Relaxed structures from a DFT study of Sb on As's site at the Ga core of the 30° Shockley partial in GaAs (F-43m)

They can include metastable forms and reference structures, such as a clean host or a free molecule. Learned potentials proposed many of the starting structures, and made any amorphous part.

The defect in the dipole's cell (As287Ga288Sb), relaxed in r2SCAN:
576
Lattice="21.4436 -19.6645 0.9696 20.3312 19.6645 -0.8532 0 0 16.0337" pbc="T T T"
As 12.494 9.403 -0.361
Ga 28.721 10.226 -0.284
As 17.197 6.13 -0.184
Ga 26.457 6.936 -0.201
As 19.489 9.394 -0.164
As 26.426 9.388 -0.207
Ga 14.831 10.209 -0.236
Ga 21.805 10.207 -0.157
As 14.854 12.668 -0.211
Ga 24.114 13.478 -0.15
As 21.914 2.85 -0.069
Ga 17.262 3.68 -0.117
Ga 24.219 3.669 -0.093
As 24.151 6.121 -0.149
Ga 19.517 6.941 -0.15
As 21.805 12.662 -0.124
Ga 17.184 13.486 -0.136
As 17.25 15.944 -0.052
As 24.137 15.932 -0.077
Ga 22.024 0.398 0.048
Ga 19.58 16.78 -0.023
As 12.97 -0.456 0.142
Ga 15.215 0.413 0.054
Ga 26.861 -2.86 0.239
Ga 12.987 -2.917 0.288
As 31.612 -3.634 0.391
Ga 10.729 -6.304 0.471
Ga 31.603 -6.103 0.493
As 10.757 -3.895 0.477
As 8.391 -7.005 0.597
Ga 6.099 -2.9 0.72
Ga 33.98 -2.944 0.82
As 6.142 -0.426 0.859
Ga 3.904 0.443 0.965
As 41.223 -0.42 1.097
Sb 34.111 -0.364 1.225
Ga 38.933 0.419 1.162
As 4.22 2.885 1.202
Ga 6.581 3.686 1.266
As 6.636 6.143 1.368
Ga 34.49 3.737 1.507
As 34.527 6.184 1.536
Ga 8.981 6.926 1.557
Ga 11.327 10.247 1.618
As 11.428 2.809 1.683
As 32.171 3.031 1.699
As 13.69 6.128 1.721
Ga 29.907 7 1.677
As 29.89 9.439 1.697
As 9.584 -0.621 1.764
Ga 13.744 3.673 1.798
As 27.622 6.135 1.795
Ga 16.019 6.942 1.805
As 16.002 9.397 1.783
As 22.961 9.388 1.843
Ga 18.326 10.212 1.837
Ga 25.271 10.201 1.806
As 25.262 12.653 1.835
As 18.434 2.855 1.911
As 25.382 2.855 1.916
Ga 20.746 3.67 1.923
Ga 27.68 3.678 1.859
As 20.681 6.122 1.863
Ga 22.993 6.935 1.856
As 18.339 12.669 1.871
Ga 20.659 13.488 1.891
As 29.986 -0.414 1.977
Ga 25.516 0.402 2.013
As 20.709 15.944 1.972
Ga 23.025 16.775 1.956
As 16.277 -0.416 2.114
As 23.216 -0.421 2.051
Ga 11.767 0.396 2.076
Ga 18.575 0.407 2.071
As 18.729 -16.781 2.206
Ga 21.042 -15.956 2.174
As 21.042 -3.686 2.191
Ga 16.409 -2.868 2.217
Ga 23.355 -2.871 2.194
As 21.107 -13.5 2.25
Ga 16.498 -12.667 2.312
Ga 23.427 -12.684 2.261
As 16.502 -10.217 2.335
As 23.449 -10.228 2.289
Ga 18.811 -9.404 2.291
Ga 25.773 -9.416 2.333
As 18.789 -6.951 2.274
As 25.764 -6.959 2.308
Ga 21.101 -6.138 2.258
As 14.116 -3.703 2.307
As 28.05 -3.682 2.287
Ga 30.373 -2.824 2.323
Ga 14.156 -6.157 2.353
Ga 28.089 -6.138 2.379
Ga 9.556 -3.009 2.408
Ga 32.056 0.713 2.442
As 30.448 -10.264 2.484
Ga 11.876 -9.439 2.468
As 11.861 -6.996 2.497
As 32.792 -6.945 2.535
Ga 7.233 -6.2 2.616
As 7.251 -3.755 2.669
Ga 7.496 0.415 2.745
Ga 35.14 -6.174 2.764
As 35.189 -3.723 2.836
Ga 37.539 -2.891 2.93
As 2.836 -0.424 2.974
Ga 0.552 0.422 3.033
As 37.804 -0.436 3.157
Ga 35.54 0.405 3.303
As 7.797 2.828 3.259
As 35.625 2.884 3.477
Ga 10.171 3.586 3.609
As 10.164 6.07 3.594
Ga 33.38 6.993 3.561
As 12.496 9.4 3.649
Ga 31.074 3.876 3.715
As 31.045 6.285 3.693
Ga 12.494 6.927 3.7
Ga 28.735 10.227 3.722
As 14.928 2.853 3.846
As 17.192 6.122 3.826
Ga 26.465 6.948 3.805
As 19.491 9.392 3.843
As 26.432 9.4 3.8
Ga 14.83 10.208 3.779
As 14.852 12.667 3.809
As 21.917 2.853 3.937
As 28.839 2.863 3.854
Ga 17.255 3.669 3.895
Ga 24.22 3.67 3.914
As 24.16 6.124 3.857
Ga 19.513 6.937 3.859
Ga 21.808 10.209 3.851
As 21.817 12.666 3.882
Ga 17.18 13.486 3.879
Ga 24.13 13.487 3.856
As 24.182 15.946 3.928
Ga 22.059 0.402 4.046
Ga 28.881 0.378 4.004
As 17.233 15.943 3.967
Ga 19.562 16.774 3.991
As 19.765 -0.419 4.065
As 26.602 -0.426 4.072
Ga 15.057 0.409 4.088
As 22.186 -16.781 4.171
Ga 24.514 -15.951 4.183
Ga 17.587 -15.949 4.233
As 17.577 -3.689 4.218
As 24.527 -3.694 4.223
Ga 19.879 -2.869 4.186
As 12.733 -0.436 4.198
As 17.643 -13.494 4.299
As 24.585 -13.497 4.268
Ga 19.953 -12.678 4.263
Ga 26.917 -12.685 4.332
As 19.966 -10.223 4.292
Ga 22.282 -9.409 4.29
As 15.328 -6.961 4.341
As 22.264 -6.956 4.272
Ga 17.631 -6.141 4.28
Ga 24.584 -6.146 4.296
Ga 12.94 -2.884 4.3
Ga 26.844 -2.869 4.256
As 13.05 -10.236 4.439
As 26.95 -10.224 4.351
Ga 15.349 -9.409 4.352
As 29.298 -6.935 4.409
As 31.657 -3.582 4.4
Ga 29.285 -9.408 4.46
Ga 10.67 -6.14 4.488
Ga 31.629 -6.068 4.498
As 10.637 -3.661 4.5
As 8.383 -6.99 4.605
Ga 6.17 -2.901 4.721
Ga 34.039 -2.842 4.839
As 6.419 -0.437 4.816
Ga 4.094 0.417 4.935
Ga 32.231 0.671 4.901
As 41.168 -0.426 5.13
Ga 38.884 0.414 5.203
As 4.251 2.874 5.2
As 34.36 -0.422 5.282
Ga 6.598 3.678 5.259
As 6.648 6.139 5.365
Ga 34.51 3.771 5.497
As 34.533 6.208 5.55
Ga 8.988 6.93 5.558
Ga 11.33 10.255 5.623
As 11.387 2.785 5.714
As 32.226 2.998 5.658
As 13.679 6.111 5.734
Ga 29.897 7.019 5.723
As 29.886 9.453 5.721
Ga 13.724 3.648 5.816
Ga 27.667 3.685 5.838
As 27.615 6.142 5.806
Ga 16.012 6.93 5.815
As 16.002 9.386 5.791
Ga 18.327 10.205 5.844
Ga 25.269 10.197 5.816
As 25.257 12.647 5.849
As 18.44 2.855 5.917
As 25.372 2.856 5.927
Ga 20.75 3.67 5.93
As 20.683 6.122 5.87
Ga 22.995 6.934 5.861
As 22.961 9.386 5.851
As 18.345 12.662 5.875
Ga 20.664 13.485 5.895
Ga 23.035 16.781 5.949
As 30.225 -0.351 5.965
Ga 18.594 0.406 6.043
As 20.72 15.941 5.97
As 16.303 -0.421 6.061
As 23.182 -0.424 6.083
Ga 25.468 0.402 6.061
As 18.722 -16.785 6.219
Ga 21.036 -15.953 6.186
As 21.038 -3.688 6.207
Ga 16.411 -2.873 6.211
Ga 23.349 -2.874 6.207
As 21.103 -13.498 6.26
Ga 16.505 -12.66 6.32
Ga 23.422 -12.675 6.271
As 16.504 -10.212 6.349
As 23.451 -10.22 6.298
Ga 18.812 -9.402 6.303
Ga 25.777 -9.406 6.343
As 18.787 -6.951 6.289
As 25.775 -6.948 6.315
Ga 14.161 -6.16 6.346
Ga 21.098 -6.139 6.271
As 14.119 -3.708 6.285
As 28.073 -3.66 6.291
Ga 30.399 -2.785 6.322
Ga 11.627 0.385 6.272
Ga 11.875 -9.441 6.443
As 11.864 -7 6.437
Ga 28.104 -6.122 6.385
As 30.452 -10.259 6.489
As 32.791 -6.934 6.544
Ga 7.227 -6.212 6.635
Ga 9.524 -3.007 6.625
As 7.225 -3.772 6.715
Ga 35.131 -6.148 6.771
As 35.176 -3.687 6.864
As 2.881 -0.417 6.913
Ga 7.354 0.436 6.946
Ga 37.527 -2.875 6.95
Ga 0.594 0.422 6.99
As 37.704 -0.415 7.193
As 9.519 -0.614 7.255
Ga 35.404 0.448 7.327
As 7.76 2.855 7.287
As 35.603 2.905 7.482
Ga 10.15 3.604 7.631
As 10.156 6.083 7.605
Ga 33.369 7.004 7.572
Ga 31.081 3.741 7.692
As 31.066 6.192 7.688
Ga 12.49 6.933 7.707
As 12.496 9.406 7.654
Ga 28.72 10.23 7.737
As 28.812 2.888 7.85
As 17.199 6.127 7.833
Ga 26.456 6.938 7.818
As 26.425 9.389 7.811
Ga 14.832 10.212 7.78
As 14.858 12.673 7.803
Ga 28.99 0.442 7.928
As 14.949 2.851 7.852
As 21.912 2.851 7.95
Ga 17.263 3.678 7.9
Ga 24.217 3.67 7.926
As 24.15 6.122 7.869
Ga 19.518 6.94 7.867
As 19.491 9.392 7.852
Ga 21.807 10.206 7.859
As 21.807 12.66 7.893
Ga 17.189 13.487 7.88
Ga 24.116 13.477 7.866
As 24.139 15.931 7.939
As 26.692 -0.41 8.043
As 17.255 15.943 7.961
Ga 19.585 16.778 7.991
As 19.72 -0.417 8.085
Ga 15.216 0.413 8.071
Ga 22.021 0.399 8.069
As 22.198 -16.782 8.169
Ga 17.582 -15.956 8.244
Ga 24.525 -15.953 8.18
As 17.56 -3.685 8.229
As 24.54 -3.685 8.228
Ga 19.865 -2.867 8.197
As 12.97 -0.456 8.159
As 17.64 -13.498 8.31
As 24.589 -13.498 8.267
Ga 19.95 -12.68 8.274
Ga 26.923 -12.694 8.333
As 19.969 -10.224 8.301
Ga 22.285 -9.408 8.3
As 22.272 -6.953 8.28
Ga 17.618 -6.138 8.291
Ga 24.592 -6.139 8.303
Ga 12.988 -2.917 8.305
Ga 26.859 -2.858 8.257
As 13.026 -10.212 8.45
As 26.952 -10.23 8.357
Ga 15.337 -9.408 8.362
As 15.312 -6.956 8.353
As 29.295 -6.937 8.418
As 31.643 -3.586 8.41
Ga 29.285 -9.41 8.466
Ga 10.729 -6.303 8.488
Ga 31.624 -6.068 8.509
As 10.757 -3.894 8.493
As 8.39 -7.002 8.616
Ga 6.101 -2.9 8.736
Ga 34.001 -2.806 8.863
As 6.147 -0.426 8.875
Ga 3.911 0.444 8.981
As 41.231 -0.423 9.109
Ga 38.94 0.411 9.164
As 4.224 2.887 9.218
As 34.154 -0.362 9.277
Ga 6.584 3.688 9.283
As 6.638 6.145 9.385
Ga 34.491 3.753 9.522
As 34.525 6.195 9.554
Ga 8.983 6.93 9.573
Ga 11.33 10.252 9.632
As 11.428 2.809 9.699
As 32.191 3.001 9.701
As 13.691 6.128 9.737
Ga 29.905 7.002 9.699
As 29.889 9.441 9.717
As 9.585 -0.621 9.781
Ga 13.744 3.673 9.814
As 27.621 6.136 9.814
Ga 16.02 6.94 9.82
As 16.005 9.395 9.795
Ga 25.27 10.202 9.824
As 18.434 2.855 9.929
As 25.382 2.855 9.934
Ga 20.745 3.67 9.941
Ga 27.679 3.679 9.877
As 20.68 6.122 9.881
Ga 22.992 6.936 9.874
As 22.961 9.389 9.861
Ga 18.328 10.211 9.853
As 18.342 12.667 9.886
As 25.263 12.654 9.853
Ga 20.661 13.486 9.907
As 30.04 -0.408 9.981
Ga 25.518 0.402 10.036
As 20.712 15.942 9.988
Ga 23.028 16.775 9.972
As 16.276 -0.416 10.132
As 23.217 -0.42 10.07
Ga 11.768 0.396 10.092
Ga 18.574 0.407 10.089
As 18.735 -16.789 10.22
Ga 21.045 -15.956 10.189
As 21.042 -3.686 10.209
Ga 16.409 -2.868 10.235
Ga 23.354 -2.871 10.211
As 21.108 -13.501 10.266
Ga 16.498 -12.666 10.328
Ga 23.427 -12.683 10.277
As 23.45 -10.227 10.306
Ga 18.811 -9.404 10.307
Ga 25.775 -9.414 10.349
As 18.789 -6.952 10.291
As 25.767 -6.957 10.324
Ga 21.101 -6.138 10.275
As 14.116 -3.703 10.325
As 28.052 -3.679 10.303
Ga 30.374 -2.822 10.338
As 16.502 -10.216 10.352
Ga 14.155 -6.156 10.37
Ga 28.093 -6.136 10.395
Ga 9.557 -3.009 10.425
Ga 32.168 0.658 10.393
As 30.45 -10.259 10.5
Ga 11.873 -9.434 10.486
As 11.86 -6.993 10.514
As 32.795 -6.937 10.549
Ga 7.232 -6.198 10.634
As 7.251 -3.754 10.687
Ga 35.138 -6.154 10.764
As 35.195 -3.696 10.842
Ga 7.498 0.415 10.764
Ga 37.55 -2.888 10.943
As 2.843 -0.425 10.987
Ga 0.561 0.422 11.042
As 37.798 -0.434 11.149
Ga 35.513 0.367 11.219
As 7.798 2.828 11.275
As 35.621 2.857 11.471
Ga 10.171 3.586 11.625
As 10.165 6.07 11.61
Ga 33.376 6.998 11.576
Ga 31.087 3.847 11.72
As 31.05 6.263 11.703
Ga 12.494 6.927 11.715
As 12.496 9.4 11.663
Ga 28.734 10.228 11.74
As 17.191 6.123 11.843
Ga 26.464 6.949 11.822
As 26.431 9.4 11.818
Ga 14.83 10.208 11.786
As 14.853 12.666 11.807
As 14.928 2.853 11.863
As 28.844 2.86 11.868
Ga 17.254 3.67 11.913
Ga 24.219 3.671 11.931
As 24.159 6.125 11.875
Ga 19.513 6.938 11.877
As 19.49 9.393 11.86
Ga 21.807 10.21 11.869
As 21.816 12.667 11.9
Ga 17.181 13.486 11.892
Ga 24.13 13.487 11.874
As 24.181 15.947 11.946
Ga 28.918 0.378 12.011
As 21.917 2.853 11.954
As 17.236 15.942 11.981
Ga 19.564 16.774 12.005
As 19.765 -0.418 12.083
As 26.629 -0.423 12.082
Ga 15.057 0.41 12.105
Ga 22.059 0.402 12.063
As 22.189 -16.781 12.185
Ga 17.581 -15.961 12.241
Ga 24.516 -15.951 12.198
As 17.577 -3.689 12.235
As 24.53 -3.693 12.238
Ga 19.879 -2.869 12.203
As 12.733 -0.435 12.216
As 17.641 -13.502 12.314
As 24.586 -13.497 12.284
Ga 19.95 -12.682 12.279
Ga 26.917 -12.685 12.348
As 19.965 -10.225 12.308
Ga 22.281 -9.41 12.306
As 22.265 -6.956 12.288
Ga 17.631 -6.141 12.297
Ga 24.585 -6.146 12.312
Ga 12.94 -2.884 12.317
Ga 26.848 -2.868 12.272
As 26.951 -10.224 12.367
Ga 15.349 -9.409 12.368
As 15.327 -6.961 12.358
As 29.299 -6.936 12.425
As 31.662 -3.587 12.413
As 13.048 -10.233 12.455
Ga 29.285 -9.409 12.476
Ga 10.67 -6.139 12.506
Ga 31.631 -6.071 12.515
As 10.637 -3.66 12.518
As 8.383 -6.989 12.623
Ga 6.169 -2.901 12.739
As 6.418 -0.437 12.834
Ga 34.047 -2.852 12.851
Ga 32.263 0.651 12.877
Ga 4.092 0.417 12.954
As 41.173 -0.426 13.132
As 34.398 -0.433 13.236
Ga 38.893 0.416 13.197
As 4.25 2.873 13.217
Ga 6.597 3.676 13.276
As 6.646 6.136 13.381
Ga 34.514 3.768 13.491
As 34.534 6.206 13.557
Ga 8.987 6.926 13.574
Ga 11.328 10.248 13.639
As 11.386 2.785 13.731
As 32.236 2.974 13.667
Ga 29.902 7.009 13.731
As 29.888 9.446 13.734
Ga 13.724 3.649 13.832
As 13.678 6.111 13.751
As 27.617 6.139 13.82
Ga 16.011 6.933 13.83
As 15.998 9.39 13.804
Ga 25.269 10.197 13.833
As 18.439 2.856 13.934
As 25.375 2.854 13.941
Ga 20.75 3.67 13.947
Ga 27.67 3.683 13.851
As 20.682 6.122 13.887
Ga 22.994 6.934 13.878
As 22.96 9.387 13.869
Ga 18.325 10.207 13.861
As 25.256 12.647 13.867
As 18.342 12.664 13.892
Ga 20.661 13.487 13.912
As 30.254 -0.356 13.978
As 20.716 15.944 13.988
Ga 23.032 16.781 13.967
As 16.302 -0.421 14.078
As 23.19 -0.424 14.095
Ga 18.593 0.407 14.06
Ga 25.479 0.401 14.069
As 18.723 -16.784 14.23
Ga 21.037 -15.953 14.199
As 21.039 -3.687 14.223
Ga 16.411 -2.873 14.228
Ga 23.351 -2.873 14.223
As 21.104 -13.497 14.276
Ga 16.506 -12.661 14.333
Ga 23.422 -12.676 14.286
As 23.45 -10.22 14.314
Ga 18.813 -9.402 14.318
As 18.787 -6.95 14.305
As 25.773 -6.95 14.331
Ga 21.099 -6.139 14.287
As 14.119 -3.708 14.302
As 28.073 -3.664 14.306
Ga 30.4 -2.795 14.332
Ga 11.626 0.384 14.289
As 16.504 -10.212 14.364
Ga 25.776 -9.408 14.359
Ga 14.161 -6.161 14.363
Ga 28.102 -6.126 14.4
As 30.449 -10.264 14.506
Ga 11.876 -9.442 14.46
As 11.864 -7.001 14.455
As 32.788 -6.944 14.56
Ga 9.523 -3.007 14.643
Ga 7.226 -6.212 14.652
As 7.225 -3.772 14.733
Ga 35.136 -6.176 14.774
As 35.186 -3.726 14.86
As 2.873 -0.416 14.93
Ga 37.528 -2.881 14.965
Ga 0.583 0.422 15.006
Ga 7.352 0.435 14.964
As 37.748 -0.42 15.193
Ga 35.487 0.489 15.226
As 9.517 -0.614 15.273
As 7.759 2.854 15.304
As 35.619 2.932 15.478
Ga 10.149 3.603 15.648
As 10.155 6.081 15.622
Ga 33.372 6.996 15.586
Ga 31.082 3.735 15.699
As 31.068 6.187 15.698
Ga 12.489 6.931 15.725
Ga 28.994 0.441 15.932
As 14.949 2.851 15.869
As 28.812 2.886 15.863
As 19.723 -0.417 16.1
As 26.695 -0.411 16.052
As 22.192 -16.782 16.186
Ga 24.521 -15.956 16.197
As 17.561 -3.685 16.246
As 24.541 -3.685 16.245
Ga 19.865 -2.868 16.213
Ga 17.594 -15.939 16.255
As 17.646 -13.486 16.325
As 24.586 -13.502 16.284
Ga 19.955 -12.674 16.29
Ga 26.919 -12.7 16.35
As 19.972 -10.22 16.317
Ga 22.287 -9.406 16.316
As 22.272 -6.952 16.296
Ga 17.619 -6.138 16.307
Ga 24.592 -6.139 16.32
As 26.945 -10.238 16.374
Ga 15.337 -9.409 16.378
As 15.312 -6.958 16.37
As 29.279 -6.957 16.435
As 13.028 -10.219 16.465
Ga 29.277 -9.425 16.484
